Computed values

Ta4AlSiC2 (P-6m2, #187) by r2SCAN meta-GGA → bare plasma frequency ωpl 4.25 eV, root-mean-square Fermi velocity 5.90 ×10⁵ m/s, ρ0 × λ 18.0 ×10⁻¹⁶ Ω m², smallest intraband plasma frequency 1.53 eV, largest principal value of ωp 5.09 eV, resistivity–mean free path product along the best axis 12.6 ×10⁻¹⁶ Ω m²
francium americium iodide FrAmI3 (Cmcm, #63) by r2SCAN+rVV10 shifted to the HSE06 gap → long-wavelength limit of the optical refractive index n∞ 1.98, high-frequency dielectric constant 3.93, index of refraction n for 589 nm light 2.19, static electronic birefringence 0.083, Δn(589 nm) 0.352, direct-transition absorption onset at α = 1 × 10⁴ cm⁻¹ 2.16 eV
SmAm4Se5 (R-3m) by r2SCAN+rVV10 → Am-site m_spin magnitude (incl. SOC, excl. 4f moments) 6.24 μB, total spin moment without the 4f contribution (with SOC) 26.89 μB per formula unit
potassium sodium neptunium sulfide K3NaNp2S6 (C2/m, #12) by r2SCAN+rVV10 → largest spin magnetic moment in an atom-centered sphere 2.94 μB